Formula & Symmetry & Method & Remark & Highest-frequency Γ mode without LO–TO splitting [cm⁻¹] \\
\hline
MgNa2SnTe4 & I-4 & DFT (PBEsol) & without LO-TO splitting & 269 \\
FeIrNi6 & P4/mmm & DFT (LDA) & without LO-TO splitting & 281 \\
Sn3Ge2C7 & P3m1 & PET-OMat-S (machine-learned potential) & without LO-TO splitting & 1086 \\
CuGaSb & I4mm & rVV10 & without LO-TO splitting & 118 \\
Sc3Se2S & Immm & MACE-MPA-0 (machine-learned potential) & without LO-TO splitting & 353 \\
Fe6In2SnSb & P-6m2 & SevenNet-0 (machine-learned potential) & without LO-TO splitting & 242 \\
CsNaBi3 & Fmmm & PET-OMAD-S (machine-learned potential) & without LO-TO splitting & 135 \\
Mg2SnHg2Se5 & R3m & MACE-MPA-0 (machine-learned potential) & without LO-TO splitting & 276 \\